Simulation summary

With r2SCAN+rVV10, we obtain for orthorhombic Zn₆Au₂CuTa₃ [Cmmm] a volume of 15.0 Å³ per atom. With PET-MAD-S 1.6 (machine-learned potential), we obtain for monoclinic BaSbAs [P2₁/m] a volume of 32.7 Å³ per atom. With PBEsol, we obtain for Mg2Zn3S5 [Imm2] a volume of 20.5 Å³ per atom. With HSE06, we obtain for cubic In₃AlZn₄Rh₄Ir₄ [P4̄3m] a volume of 14.6 Å³ per atom. With r2SCAN, we obtain for cubic SnS₂ [Pa3̄] a volume of 21.1 Å³ per atom. Calculations on SrCa3Au8Al4 [Imm2] with PET-OMat-S (machine-learned potential) yield a volume of 22.3 Å³ per atom. With PBEsol, we obtain for Pt3Ge2Si2 [C2/m] a volume of 16.4 Å³ per atom. With PBEsol, we obtain for rhombohedral AlLaS₃ [R3̄c] a volume of 19.9 Å³ per atom.